## CrKTe (space group P4/nmm)
HSE results
calculated minimum direct band gap: 1.10 eV

## BaBiO2Br (space group C2/m)
vdW-DF3-opt2 results
E_form: -2.07 eV per atom

## 1T-MnLi2O2
HSE results
calculated minimum direct band gap: 4.40 eV

## Co4LiSe4 (space group Pmm2)
r²SCAN results
E_form: -0.37 eV per atom

## InCu4Mn (space group P6_3mc)
r²SCAN results
E_form: -0.06 eV per atom

## Mn2OCl4 (space group P-1)
r²SCAN results
volume: 21.4 Å^3/atom

## SnTiO3 (space group R-3)
HSE results
E_form: -2.42 eV per atom

## TiLi2O3 (space group P3_112)
r²SCAN results
modulus of rigidity: 104.5 GPa
modulus of elasticity: 253 GPa